DFT results

monoclinic HfO2 (space group P21/c), In on Hf's site next to interstitial Cu, charge +1, spin 1/2, about C1 symmetry, nucleus: Cu with 4 O at 1.90 to 1.93 Å, 1 In at 2.51 Å and 1 Hf at 2.58 Å, part of the defect and with the most spin by r2SCAN on HSE06 geometries -> net spin on the atom (in its Voronoi cell) 0.578 electrons